Formula; Space group; System; Functional; Remark; Result
ordered Hf0.75Zr0.25; Pmm2; -; PBE; -; DOS within ~0.4 eV of EF 0.916 states/eV per atom
ordered Ga0.5Al0.5; R-3m; tin-for-gallium substitution (Sn_Ga), doped with 25% tin; r2SCAN+rVV10; doubtful: the k-mesh, or the interpolation on it, may be too coarse; DOS within ~0.4 eV of EF 0.390 states/eV per atom
NbTaHfC3; P3m1; neutral hafnium vacancy (V_Hf), 24-atom supercell; r²SCAN; -; DOS within ~0.4 eV of EF 0.258 states/eV per atom
manganese telluride (MnTe); Cmcm; sulfur-for-tellurium substitution (S_Te), site fraction 1/16; PBEsol; -; "DOS within ~0.4 eV of EF 0.662 states/eV per atom; total spin magnetic moment of the cell 0.000 μ_B; maximum atom-resolved spin moment 3.679 μ_B"
Ni6Co3FeMn2; Pmm2; lithium-for-nickel substitution (Li_Ni) (site 5 of 6), doped with 8.33% lithium; PBE; -; "DOS within ~0.4 eV of EF 1.086 states/eV per atom; spin polarization ratio near the Fermi energy -18.57 %; total spin magnetic moment of the cell 32.65 μ_B; maximum atom-resolved spin moment 3.052 μ_B"
GePbSi2C3Sn; Pm; -; r2SCAN+rVV10; -; DOS within ~0.4 eV of EF 0.043 states/eV per atom
NbTiSr2O6; P4/mmm; -; r²SCAN; -; DOS within ~0.4 eV of EF 0.212 states/eV per atom
LaOs4As12; Im-3; neutral Os-on-As antisite, 34-atom cell; optB88-vdW; -; DOS within ~0.4 eV of EF 0.217 states/eV per atom
B2NAs; C2/m; carbon-for-nitrogen substitution (C_N), doped with 12.5% carbon; r²SCAN; -; DOS within ~0.4 eV of EF 0.143 states/eV per atom
WNbS3Se; P3m1; neutral sulfur vacancy (V_S) (site 3 of 3), 24-atom supercell at +2% (0001) epitaxial strain; LDA; doubtful; DOS within ~0.4 eV of EF 0.476 states/eV per atom
CaGeSi; Cm; Ga substituting for Si, 1 in 12; r²SCAN; -; DOS within ~0.4 eV of EF 0.111 states/eV per atom
Ga2PbGeTe2; C2/m; -; r2SCAN+D3(BJ); -; DOS within ~0.4 eV of EF 0.069 states/eV per atom
ZrPtSi2; Pmc21; -; rVV10; -; DOS within ~0.4 eV of EF 0.466 states/eV per atom
Al2CaSrO6; P4/mmm; neutral aluminum vacancy (V_Al), 30-atom supercell; AM05; doubtful; DOS within ~0.4 eV of EF 0.379 states/eV per atom
Co3Ag3Sb2; P4mm; -; r2SCAN+rVV10; -; "DOS within ~0.4 eV of EF 0.525 states/eV per atom; spin polarization ratio near the Fermi energy -50.80 %; maximum atom-resolved spin moment 2.048 μ_B"
Bi2ZnAlCu12; P-6m2; lead-for-bismuth substitution (Pb_Bi), doped with 25% lead; PBE+D3(BJ); -; DOS within ~0.4 eV of EF 0.303 states/eV per atom
Bi3Sr4; I-43d; neutral strontium vacancy (V_Sr), 28-atom supercell; BLYP; doubtful; DOS within ~0.4 eV of EF 0.747 states/eV per atom
Ta2Ti3Si3; Ama2; -; r2SCAN+SOC; -; DOS within ~0.4 eV of EF 0.702 states/eV per atom
W2Nb2S3Se4Te; Cm; -; LDA; -; "DOS within ~0.4 eV of EF 0.518 states/eV per atom; enthalpy of mixing ΔH_mix from the Cm end members W4S3Se4Te and Nb4S3Se4Te 0.826 meV per atom"
GeSi2C2Sn; P3m1; neutral oxygen at an interstitial site (O_i), 24-atom supercell; PBEsol; -; DOS within ~0.4 eV of EF 0.102 states/eV per atom
YCI; -; sheet; rSCAN; -; DOS within ~0.4 eV of EF 0.236 states/eV per atom
Ga4In2La; Cmm2; -; revPBE; doubtful; DOS within ~0.4 eV of EF 0.231 states/eV per atom
Si7CGe6; R3m; -; PBEsol; -; DOS within ~0.4 eV of EF 0.083 states/eV per atom
Al6Ni2IrRu3; P4mm; -; PBEsol; -; DOS within ~0.4 eV of EF 0.377 states/eV per atom